With r2SCAN, we obtain for trigonal Ti3O in P-31c a surface energy for the energetically favored orientation and termination of 1.75 J m⁻² and a work function ϕ of the energetically favoured termination of the easiest-to-form crystal face of 4.58 eV. Calculations on Sc3MgN in Pm-3m with r2SCAN yield a surface energy for the energetically favored orientation and termination of 1.04 J m⁻² and a work function ϕ of the energetically favoured termination of the easiest-to-form crystal face of 3.14 eV. Calculations on tetragonal tungsten digermanide in I4/mmm with r2SCAN yield a surface energy for the energetically favored orientation and termination of 1.49 J m⁻² and a work function ϕ of the energetically favoured termination of the easiest-to-form crystal face of 4.76 eV. Calculations on tetragonal Mg2Ga5 in I4/mmm with r2SCAN yield a surface energy for the energetically favored orientation and termination of 0.76 J m⁻² and a work function ϕ of the energetically favoured termination of the easiest-to-form crystal face of 4.28 eV. Calculations on trigonal VMoC in P3m1 with r2SCAN yield a surface energy for the energetically favored orientation and termination of 3.19 J m⁻² and a work function ϕ of the energetically favoured termination of the easiest-to-form crystal face of 3.97 eV. With r2SCAN, we obtain for Hf5C4O in C2/m a surface energy for the energetically favored orientation and termination of 1.78 J m⁻² and a work function ϕ of the energetically favoured termination of the easiest-to-form crystal face of 3.00 eV. With r2SCAN, we obtain for D03 TaW3 a surface energy for the energetically favored orientation and termination of 3.24 J m⁻² and a work function ϕ of the energetically favoured termination of the easiest-to-form crystal face of 4.84 eV. Calculations on hexagonal TaAlB4 in P6/mmm with PBEsol yield a surface energy for the energetically favored orientation and termination of 1.48 J m⁻².